Compound & Case & Theory & Mg-O bond length (min) [Å] & Maximum bond distance r$_{max}$(Mg–O) [Å] & Surface–adsorbate Mg–N bond length [Å] \\
\hline
pristine MgO (100) facet & surface Mg atom (bonded to 5 O, and to N of the adsorbate; 0.2 Å above the adsorbate-free surface's top heavy atom; one of 3 alike) beside intact adsorbed Hf(NMe2)4, coverage 0.71 per nm² & r2SCAN+rVV10 & 2.07 & 2.25 & 2.34 \\